When the reaction RuCp2 → Ru(C5H5)* + C5H5* (RuCp2 = bis(cyclopentadienyl)ruthenium) on Ru(0001) slab carrying a complete H adlayer in the fcc hollows (1.01 nm² supercell, gas pressure 10 Pa) is calculated with transition-state theory on rev-vdW-DF2//r²SCAN+rVV10 (remark: this method missed its lab check on sticking probabilities; another reaction may be faster; the product can fall back, so it assumes a further step that takes 1 s; the saddle covers only part of the step; the saddle may be that of another motion; with estimated vibrations), the log10 of the net rate per site in s⁻¹, ignoring competing reactions (150 °C) is -18.1, the log10 of the net rate per site in s⁻¹, ignoring competing reactions (250 °C) is -16.1, the log10 of the net rate per site in s⁻¹, ignoring competing reactions (350 °C) is -15.6 and the log10 of the net rate per site in s⁻¹, ignoring competing reactions (450 °C) is -15.2.
When the reaction [C6H13BO2]* + Ru(tmm)(CO)3 → [C6H13BO2]Ru(tmm)(CO)2* + CO (Ru(tmm)(CO)3 = tricarbonyl(trimethylenemethane)ruthenium) at a full inhibitor layer of pinacolborane (bound by HBpin → HBpin*; 2.2 per nm²), less one molecule per cell, on clean (100)-oriented TiN surface (1.78 nm² supercell, gas pressure 10 Pa) is calculated with transition-state theory on optB88-vdW//r²SCAN+rVV10 (remark: not checked against measurements; from a constrained structure, not a true saddle; its electronic state is in doubt; the final products' energy is unknown; with estimated vibrations), the log10 of the net rate per site in s⁻¹, ignoring competing reactions (150 °C) is -20.0, the log10 of the net rate per site in s⁻¹, ignoring competing reactions (250 °C) is -16.2 and the log10 of the net rate per site in s⁻¹, ignoring competing reactions (350 °C) is -14.0.
We ran HSE06-D3(BJ)//r²SCAN+rVV10 on HfCl4 adsorbed on a full inhibitor layer of p-toluidine (bound by toluidine + OH* → C7H8N* + H2O; 4.2 per nm²) on amorphous HfO2 with 6.7×10¹⁴ OH/cm² (in-plane cell area 1.19 nm²) (remark: not checked against measurements; one patch of a glass that a learned potential made) and found that its molecular adsorption energy (negative if bound) is -0.50 eV.
We ran transition-state theory on optB88-vdW//r²SCAN+rVV10 on the reaction [C8H17O3P]H* + RuO4 → [C8H17O3P]ORuO2(OH)* at a full inhibitor layer of octylphosphonic acid (bound by OctPO3H2 → PC8H18O3* + ½ H2; 5.4 per nm²) on bare Cu(111) slab (1.48 nm² supercell, gas pressure 10 Pa) (remark: not checked against measurements; with estimated vibrations) and found that its Arrhenius activation energy of the reaction from the adsorbed state (250 °C) is 0.98 eV, its log10 of the rate constant of the reaction from the adsorbed state in s⁻¹ (250 °C) is 2.1, its log10 of the reverse rate constant in s⁻¹ (250 °C) is -3.1 and its log10 of the reaction probability per collision (250 °C) is -10.1.
We ran transition-state theory on HSE06-D3(BJ)//r²SCAN+rVV10 on the reaction HfCl4 → HfCl3* + Cl* (opening one of the surface's Si-O bonds) on OCH3-functionalized α-cristobalite SiO2(101) (4.9 groups nm⁻²) (1.63 nm² supercell, gas pressure 10 Pa) (remark: r2SCAN+rVV10 missed its lab check on sticking probabilities; a higher saddle may lie on the way; the product can fall back, so it assumes a further step that takes 1 s; with estimated vibrations) and found that its log10 of the net rate per site in s⁻¹, ignoring competing reactions (150 °C) is -20.8, its log10 of the net rate per site in s⁻¹, ignoring competing reactions (250 °C) is -19.7, its log10 of the net rate per site in s⁻¹, ignoring competing reactions (350 °C) is -18.9 and its log10 of the net rate per site in s⁻¹, ignoring competing reactions (450 °C) is -18.3.
When the reaction Mo(cht)(CO)3 → C10H7MoO3* + H* (by C-H scission, on the surface's metal atoms; Mo(cht)(CO)3 = tricarbonyl(cycloheptatriene)molybdenum) on bare cubic TaN(100), distorted (1.54 nm² cell, gas at 10 Pa) is calculated with transition-state theory on r²SCAN+rVV10 (remark: this method missed its lab check on sticking probabilities; a structure isn't fully relaxed; the ideal slab's distortion is peculiar to this cell), the log10 of the reaction probability per collision (250 °C) is 0.0.
We ran transition-state theory on rev-vdW-DF2//r²SCAN+rVV10 on the reaction AlEt3 → AlEt2* + Et* (AlEt3 = triethylaluminium) at a full inhibitor layer of aniline (bound by aniline → C6H6N* + ½ H2; 2.7 per nm²) on bare W(110) slab (1.48 nm² supercell, gas pressure 10 Pa) (remark: not checked against measurements; an unconfirmed saddle; with estimated vibrations) and found that its log10 of the rate constant of the reaction from the adsorbed state in s⁻¹ (250 °C) is -9.3.
We ran RPBE//r²SCAN+rVV10 on the reaction CHO2* + H2 → HCOOH + H* at a full inhibitor layer of HCOOH (bound by HCOOH → CHO2* + ½ H2; 7.2 per nm²) on bare Mo(110) (1.54 nm² cell) (remark: r2SCAN+rVV10 missed its lab check on layers' densities and losses; a lower path may exist; the saddle may be that of another motion) and found that its activation barrier (from the adsorbed state) is 1.88 eV and its transition-state energy (relative to the separated reactants) is 1.89 eV.